Computed values

Compound & Symmetry & Case & Method & Energy relative to the R3m ordering with 40% unlike pairs [meV per atom] \\
\hline
STeW & No. 160 & R3m configuration, 55% heteroatomic pairs & MACE-MPA-0+D3(BJ) (machine-learned potential) & 16.57 \\
CdMg$_{2}$O$_{5}$Zn$_{2}$ & No. 160 & R3m configuration, 10% heteroatomic pairs & GGA-PBE & -0.274 \\